First-principles data

The (332) surface of La₄Sb₃ (I4̄3d) was studied in r²SCAN, where its γ_surf equals 0.9 J m-2.

Within r²SCAN, the (120) surface of SrAu3In3 (Pmmn) is found to have a γ_surf of 0.7 J m-2.